Task: estimate the PBE result for cubic AlTe₈V₄ (F4̄3m, #216).
Answer: density 6.040 g/cm³, mean distance to the nearest neighbour 2.662 Å, lattice constant a 11.12 Å and mean distance from the Te site to its first shell of neighbours 2.757 Å

When unstrained RbAu (CsCl type, Pm-3m) is measured, the density is 6.78 g/cm³.
Q: What does PBE give for cubic RbAu (rubidium auride) (Pm3̄m, #221) (+0.75% biaxial strain in the (001) plane)?
A: The density is 6.287 g/cm³, the mean distance to the nearest neighbour is 3.646 Å, the shortest distance from Au to its first shell of neighbours is 3.646 Å, the longest distance from Au to its first shell of neighbours is 3.646 Å and the strain normal to the (001) plane is -0.484 %.

Task: estimate the PBE result for tetragonal TaW₂ (I4/mmm, #139).
Answer: density 18.16 g/cm³, mean distance to the nearest neighbour 2.768 Å, lattice constant a 3.214 Å, lattice constant c 9.710 Å and mean distance from the W site to its 10 nearest neighbours 2.865 Å

Q: What does PBE give for Y6TeO12 (R-3)?
A: The density is 5.383 g/cm³, the mean distance to the nearest neighbour is 2.120 Å, the lattice constant a is 9.847 Å and the lattice constant c is 9.400 Å.

Q: What does PBE give for monoclinic Se₅TaV (Pm, #6) (at 2 GPa)?
A: The density is 6.177 g/cm³, the mean distance to the nearest neighbour is 2.432 Å, the shortest distance from V to its first shell of neighbours is 2.360 Å, the longest distance from V to its first shell of neighbours is 2.879 Å and the change in volume is -10.61 %.

Measurements on AgI (iodargyrite, P63mc) find a density of 5.5 g/cm³.
Q: What does PBE+D3(BJ) give for tetragonal AgI (P4/nmm)?
A: The density is 6.482 g/cm³, the mean distance to the nearest neighbour is 2.885 Å, the lattice constant a is 4.393 Å, the lattice constant c is 6.232 Å and the shortest distance from Ag to another atom is 2.885 Å.

Q: What does PBE give for hexagonal MoN₃Nb₂ (P6̄2m, #189)?
A: The density is 8.532 g/cm³, the mean distance to the nearest neighbour is 2.187 Å, the lattice constant a is 5.128 Å, the lattice constant c is 5.534 Å and the mean distance from the Mo site to its 6 nearest neighbours is 2.179 Å.

In the lab, unstrained TiO2 (rutile, P42/mnm) shows a density of 4.25 g/cm³.
Q: What does PBEsol give for cubic TiO₂ (titania) (Fd3̄m, #227) (-2.4% biaxial strain in the (001) plane)?
A: The density is 1.849 g/cm³, the mean distance to the nearest neighbour is 1.801 Å, the shortest distance from O to its first shell of neighbours is 1.801 Å, the longest distance from O to its first shell of neighbours is 1.801 Å and the strain normal to the (001) plane is 3.701 %.

Q: What does PBE give for rhombohedral Cl₈Na₂V₃ (R3̄m, #166) (remark: not the ground state)?
A: The density is 2.587 g/cm³, the mean distance to the nearest neighbour is 2.548 Å, the lattice constant a is 7.414 Å, the lattice constant c is 19.52 Å and the mean distance from the V site to its 6 nearest neighbours is 2.499 Å.

Task: estimate the PBEsol result for monoclinic AlGaO₆Sc₂ (Cm, #8).
Answer: density 4.084 g/cm³, mean distance to the nearest neighbour 1.859 Å, lattice constant a 12.70 Å, lattice constant b 3.140 Å, lattice constant c 5.892 Å and β of the conventional cell 102.0 °

Task: estimate the PBEsol result for trigonal CHfMoN (P3m1, #156).
Answer: density 11.40 g/cm³, mean distance to the nearest neighbour 2.197 Å, lattice constant a 2.969 Å, lattice constant c 5.730 Å and mean distance from the Mo site to its 6 nearest neighbours 2.169 Å

Task: estimate the rev-vdW-DF2 result for hexagonal MoS₄W (P6̄m2, #187).
Answer: density 6.305 g/cm³, mean distance to the nearest neighbour 2.413 Å, lattice constant a 3.169 Å, lattice constant c 12.36 Å and mean distance from the W site to its 6 nearest neighbours 2.416 Å

Q: What does r2SCAN+D3(BJ) give for rhombohedral AuINSc (R3m, #160)?
A: The density is 8.403 g/cm³, the mean distance to the nearest neighbour is 2.488 Å, the lattice constant a is 3.624 Å, the lattice constant c is 19.96 Å and the mean distance from the Sc site to its 3 nearest neighbours is 2.177 Å.

As measured, Au2Pb (Fd-3m) has a = 7.91 Å (C15 (Cu2Mg type)).
Q: What does PBEsol give for Au2Pb (Fd-3m)?
A: The density is 15.88 g/cm³, the mean distance to the nearest neighbour is 2.973 Å, the lattice constant a is 7.952 Å and the mean distance from the Pb site to its 16 nearest neighbours is 3.334 Å.

Task: estimate the PBEsol result for Ti2NF2Cl (Pmmm).
Answer: density 3.836 g/cm³, mean distance to the nearest neighbour 2.066 Å, lattice constant a 3.035 Å, lattice constant b 3.890 Å, lattice constant c 6.716 Å and mean distance from the Cl site to its 4 nearest neighbours 2.573 Å

Q: What does r²SCAN give for trigonal SeSiZn₃ (P3m1, #156)?
A: The density is 4.940 g/cm³, the mean distance to the nearest neighbour is 2.443 Å, the lattice constant a is 4.047 Å, the lattice constant c is 7.185 Å and the mean distance from the Zn site to its first shell of neighbours is 2.966 Å.